Simulation summary

When monoclinic VTiSi4 (P2/c) is calculated with revPBE, the calculated band gap is 0.00 eV.
We ran PBE on the (11-20) surface of CuInSSe (P3m1) (8.0 Å film) and found that its VBM depth below vacuum is 4.91 eV.
When tetragonal Pb6CaSr (P4/mmm) is calculated with r²SCAN, the E_mix (ref. SrPb3 and CaPb3, both Pm-3m) is -0.29 meV atom⁻¹.
As measured, Au (Fm-3m) has a mean surface energy of 1.41 J/m² (near melting point). We ran revPBE on the face-centered cubic gold (1 1 1) surface (4.7 Å slab) and found that its surface energy is 0.84 J m-2.
When a neutral Li vacancy in NaLi3H4 (Pm-3m) (32-atom cell, from the pure elements) is calculated with r²SCAN, the E_form is 3.32 eV.
When rhombohedral BiSbScFeO6 (R3) is calculated with SevenNet-0 (machine-learned potential), the shear modulus (VRH average) is 30.67 GPa, the VRH Young's modulus is 76.86 GPa, the elastic stiffness coefficient c11 is 133.7 GPa, the elastic stiffness coefficient c12 is 59.45 GPa, the elastic stiffness coefficient c13 is 9.46 GPa and the elastic stiffness coefficient c33 is 78.21 GPa.
When monoclinic Al4GeO8 (C2/m) is calculated with HSE06@PBE, the calculated widest band gap in the vicinity of the Fermi level is 5.912 eV and the calculated occupied-unoccupied gap is 5.912 eV.
When monoclinic MoSTe (Cm) is calculated with r2SCAN+D3(BJ), the a-axis lattice constant is 27.59 Å, the unit cell dimension b is 3.344 Å, the unit cell dimension c is 5.769 Å and the β (conventional cell) is 101.4 degrees.